Task: estimate the PBE0-D4//rev-vdW-DF2 result for solid Hf(C5H5)2(Me)Cl (molecular crystal, space group P21/c, 4 formula units per primitive cell, hypothetical packing copied from the Zr analogue, an ordered model of a disordered crystal) (remark: the same calculation in rev-vdW-DF2 missed its lab check on differences between like compounds).
Answer: static sublimation energy (no vibrations) 88.6 kJ/mol, sublimation enthalpy at 298 K (estimated as the static energy minus 2RT) 83.6 kJ/mol and D4 dispersion part of the static sublimation energy 86.3 kJ/mol

Task: estimate the PBE0-D4//rev-vdW-DF2 result for solid Ga(NMe3)H3 (molecular crystal, space group R3) (remark: the same calculation in rev-vdW-DF2 missed its lab check on differences between like compounds).
Answer: static sublimation energy (no vibrations) 67.6 kJ/mol, sublimation enthalpy at 298 K 62.7 kJ/mol and D4 dispersion part of the static sublimation energy 53.7 kJ/mol

Task: estimate the r²SCAN+rVV10//rev-vdW-DF2 result for solid Nb(C8H9S)5 (C8H9S has SMILES Cc1cccc(C)c1[S-]) (2 formula units per primitive cell of the P-1 molecular crystal) (remark: the same calculation in rev-vdW-DF2 missed its lab check on differences between like compounds).
Answer: static sublimation energy (no vibrations) 226.5 kJ/mol and sublimation enthalpy at 298 K (estimated as the static energy minus 2RT) 221.5 kJ/mol

Task: estimate the PBE0-D4//rev-vdW-DF2 result for solid Hf(C5H4Me)2Cl2 (orthorhombic molecular crystal, Pnma (No. 62), Z = 4) (remark: the same calculation in rev-vdW-DF2 missed its lab check on differences between like compounds).
Answer: static sublimation energy (no vibrations) 105.5 kJ/mol, sublimation enthalpy at 298 K 100.2 kJ/mol and D4 dispersion part of the static sublimation energy 101.2 kJ/mol

Task: estimate the r²SCAN+rVV10//rev-vdW-DF2 result for solid Al(iPr-guan)3 (hypothetical P-1 molecular crystal with 2 formula units in the primitive cell, packing taken from the In analog) (remark: the same calculation in rev-vdW-DF2 missed its lab check on differences between like compounds).
Answer: static sublimation energy (no vibrations) 157.0 kJ/mol and sublimation enthalpy at 298 K 153.5 kJ/mol

Q: What does rev-vdW-DF2 give for the sublimation Au2(C10H17N2)2(s) → Au2(C10H17N2)2(g) (C10H17N2 has SMILES CC1(C)CC2CC(C)(C)[N-]C2=N1) (molecular crystal, space group Pbca, 4 formula units per primitive cell) (remark: this method missed its lab check on differences between like compounds; this functional's sublimation energies depend on the pseudopotentials)?
A: The static sublimation energy (no vibrations) is 160.4 kJ/mol, the sublimation enthalpy at 298 K (estimated as the static energy minus 2RT) is 155.4 kJ/mol, the energy to separate the crystal into unrelaxed molecules is 161.5 kJ/mol and the energy change of a free molecule on relaxing from its shape in the crystal is -1.1 kJ/mol.

Q: What does r²SCAN-D4//rev-vdW-DF2 give for solid Hf(C5Me5)(C7H15N2)(Me)2 (C7H15N2 has SMILES CCN=C[N-]C(C)(C)C) (hypothetical molecular solid isotypic with the zirconium analogue, ordered approximant of a disordered crystal, P21/c, Z(primitive) = 4) (remark: the same calculation in rev-vdW-DF2 missed its lab check on differences between like compounds)?
A: The static sublimation energy (no vibrations) is 114.0 kJ/mol, the sublimation enthalpy at 298 K (estimated as the static energy minus 2RT) is 109.0 kJ/mol and the D4 dispersion part of the static sublimation energy is 77.3 kJ/mol.

Task: estimate the PBE0-D4//rev-vdW-DF2 result for Mo(C6H6)2 in solid form (molecular crystal, space group Pa-3, 4 formula units per primitive cell, hypothetical packing copied from the Cr analogue) (remark: the same calculation in rev-vdW-DF2 missed its lab check on differences between like compounds; the crystal wasn't fully relaxed).
Answer: static sublimation energy (no vibrations) 85.5 kJ/mol, sublimation enthalpy at 298 K 80.7 kJ/mol and D4 dispersion part of the static sublimation energy 98.4 kJ/mol

Task: estimate the PBE0-D4//rev-vdW-DF2 result for solid C15H30N3S6Sb (SMILES CCN(CC)C(=S)[S][Sb]([S]C(=S)N(CC)CC)[S]C(=S)N(CC)CC) (molecular crystal, space group P21/c, 4 formula units per primitive cell, an ordered model of a disordered crystal) (remark: the same calculation in rev-vdW-DF2 missed its lab check on differences between like compounds).
Answer: static sublimation energy (no vibrations) 180.8 kJ/mol, sublimation enthalpy at 298 K (estimated as the static energy minus 2RT) 175.9 kJ/mol and D4 dispersion part of the static sublimation energy 189.8 kJ/mol

Q: What does PBE0-D4//rev-vdW-DF2 give for solid Ru(C5H4Br)(C5H5) (C5H4Br has SMILES Brc1ccc[cH-]1) (molecular crystal, space group P21/m, 2 formula units per primitive cell) (remark: the same calculation in rev-vdW-DF2 missed its lab check on differences between like compounds)?
A: The static sublimation energy (no vibrations) is 89.1 kJ/mol, the sublimation enthalpy at 298 K is 83.8 kJ/mol and the D4 dispersion part of the static sublimation energy is 97.7 kJ/mol.

Q: What does PBE0-D4//rev-vdW-DF2 give for the sublimation Zn4(dmae)4(Me)4(s) → Zn4(dmae)4(Me)4(g) (2 formula units per primitive cell of the P42/n molecular crystal) (remark: the same calculation in rev-vdW-DF2 missed its lab check on differences between like compounds)?
A: The static sublimation energy (no vibrations) is 132.4 kJ/mol, the sublimation enthalpy at 298 K is 129.7 kJ/mol and the D4 dispersion part of the static sublimation energy is 141.6 kJ/mol.

Q: What does PBE0-D4//rev-vdW-DF2 give for solid Co(C5Me5)2 (molecular crystal, space group Cmce, 2 formula units per primitive cell) (remark: the same calculation in rev-vdW-DF2 missed its lab check on differences between like compounds; the crystal has an imaginary mode)?
A: The static sublimation energy (no vibrations) is 95.7 kJ/mol, the sublimation enthalpy at 298 K is 90.7 kJ/mol and the D4 dispersion part of the static sublimation energy is 111.3 kJ/mol.

Task: estimate the PBE0-D4//rev-vdW-DF2 result for solid Sc(C8H17N2)3 (C8H17N2 has SMILES CC[N-]C(C)=NC(C)(C)C) (hypothetical P21/c molecular crystal with 4 formula units in the primitive cell, packing taken from the Gd analog) (remark: the same calculation in rev-vdW-DF2 missed its lab check on differences between like compounds).
Answer: static sublimation energy (no vibrations) 111.3 kJ/mol, sublimation enthalpy at 298 K (estimated as the static energy minus 2RT) 106.4 kJ/mol and D4 dispersion part of the static sublimation energy 148.1 kJ/mol

Task: estimate the r²SCAN+rVV10//rev-vdW-DF2 result for SbBr3 in solid form (molecular crystal, space group Pnma) (remark: the same calculation in rev-vdW-DF2 missed its lab check on differences between like compounds; the crystal's bond lengths may be wrong, to judge by measurements).
Answer: static sublimation energy (no vibrations) 80.0 kJ/mol and sublimation enthalpy at 298 K 75.1 kJ/mol

Q: What does rev-vdW-DF2 give for the sublimation 1/4 Zn4(dmae)4(Et)4(s) → ZnC6H15NO(g) (molecular crystal, P21/c, Z = 4 (primitive cell), ordered model of the disordered structure) (remark: this method missed its lab check on differences between like compounds; this functional's sublimation energies depend on the pseudopotentials)?
A: The static sublimation energy (no vibrations) is 128.3 kJ/mol and the sublimation enthalpy at 298 K (estimated as the static energy minus 2RT) is 123.4 kJ/mol.

Q: What does r²SCAN+rVV10//rev-vdW-DF2 give for solid W(C13H28N3)(NtBu)2Cl (C13H28N3 has SMILES CC(C)N=C([N-]C(C)C)N(C(C)C)C(C)C) (2 formula units per primitive cell of the P-1 molecular crystal) (remark: the same calculation in rev-vdW-DF2 missed its lab check on differences between like compounds)?
A: The static sublimation energy (no vibrations) is 142.9 kJ/mol and the sublimation enthalpy at 298 K (estimated as the static energy minus 2RT) is 137.9 kJ/mol.

Task: estimate the rev-vdW-DF2 result for solid Mo(C4H6)3 (C4H6 has SMILES C=CC=C) (molecular crystal, space group P63/m, 2 formula units per primitive cell, an ordered model of a disordered crystal) (remark: this method missed its lab check on differences between like compounds; this functional's sublimation energies depend on the pseudopotentials).
Answer: static sublimation energy (no vibrations) 96.0 kJ/mol, sublimation enthalpy at 298 K 91.2 kJ/mol, energy to separate the crystal into unrelaxed molecules 96.8 kJ/mol and energy change of a free molecule on relaxing from its shape in the crystal -0.9 kJ/mol

Q: What does rev-vdW-DF2 give for solid Mn(CO)5Cl (molecular crystal, space group Pnma, 4 formula units per primitive cell) (remark: this method missed its lab check on differences between like compounds; this functional's sublimation energies depend on the pseudopotentials)?
A: The static sublimation energy (no vibrations) is 81.9 kJ/mol, the sublimation enthalpy at 298 K is 77.0 kJ/mol, the energy to separate the crystal into unrelaxed molecules is 85.1 kJ/mol and the energy change of a free molecule on relaxing from its shape in the crystal is -3.2 kJ/mol.

Task: estimate the PBE0-D4//rev-vdW-DF2 result for solid Ta(NEt2)5 (molecular crystal, space group P1, 3 formula units per primitive cell, hypothetical packing copied from the Nb analogue) (remark: the same calculation in rev-vdW-DF2 missed its lab check on differences between like compounds).
Answer: static sublimation energy (no vibrations) 108.3 kJ/mol, sublimation enthalpy at 298 K (estimated as the static energy minus 2RT) 103.4 kJ/mol and D4 dispersion part of the static sublimation energy 132.0 kJ/mol

Q: What does rev-vdW-DF2 give for Y(C5H5)3 in solid form (molecules joined by long bonds, space group P21/c, 8 formula units per primitive cell, hypothetical packing copied from the Ho analogue) (remark: this method missed its lab check on differences between like compounds; this functional's sublimation energies depend on the pseudopotentials)?
A: The static sublimation energy (no vibrations) is 131.1 kJ/mol, the sublimation enthalpy at 298 K (estimated as the static energy minus 2RT) is 126.1 kJ/mol, the energy to separate the crystal into unrelaxed molecules is 156.1 kJ/mol and the energy change of a free molecule on relaxing from its shape in the crystal is -25.0 kJ/mol.

Task: estimate the rev-vdW-DF2 result for solid Cu4(C3H5O2)3(O2CCF3) (C3H5O2 has SMILES CCC(=O)[O-]) (molecular crystal, P-1, Z = 2 (primitive cell), ordered model of the disordered structure) (remark: this method missed its lab check on differences between like compounds; this functional's sublimation energies depend on the pseudopotentials).
Answer: static sublimation energy (no vibrations) 171.8 kJ/mol, sublimation enthalpy at 298 K (estimated as the static energy minus 2RT) 166.8 kJ/mol, energy to separate the crystal into unrelaxed molecules 185.6 kJ/mol and energy change of a free molecule on relaxing from its shape in the crystal -13.8 kJ/mol

Q: What does r²SCAN+rVV10//rev-vdW-DF2 give for solid Mo(C11H11)(allyl)(CO)2 (C11H11 has SMILES Cc1ccc(C)[c-]2cccc12) (4 formula units per primitive cell of the P21/c molecular crystal) (remark: the same calculation in rev-vdW-DF2 missed its lab check on differences between like compounds)?
A: The static sublimation energy (no vibrations) is 122.7 kJ/mol and the sublimation enthalpy at 298 K (estimated as the static energy minus 2RT) is 117.7 kJ/mol.

Q: What does PBE0-D4//rev-vdW-DF2 give for the sublimation 1/2 Rh2(C5HF6N2)4(MeCN)2(s) → RhC12F12H5N5(g) (C5HF6N2 has SMILES FC(F)(F)c1cc(C(F)(F)F)[n-]n1) (molecular crystal, space group P-1, 1 formula unit per primitive cell) (remark: the same calculation in rev-vdW-DF2 missed its lab check on differences between like compounds)?
A: The static sublimation energy (no vibrations) is 345.1 kJ/mol and the sublimation enthalpy at 298 K (estimated as the static energy minus 2RT) is 340.1 kJ/mol.

Task: estimate the PBE0-D4//rev-vdW-DF2 result for solid Sn(C8H14NS2)2(Me)2 (C8H14NS2 has SMILES CN(C(=S)[S-])C1CCCCC1) (orthorhombic molecular crystal, Pnma (No. 62), Z = 4) (remark: the same calculation in rev-vdW-DF2 missed its lab check on differences between like compounds).
Answer: static sublimation energy (no vibrations) 163.4 kJ/mol, sublimation enthalpy at 298 K (estimated as the static energy minus 2RT) 158.4 kJ/mol and D4 dispersion part of the static sublimation energy 186.9 kJ/mol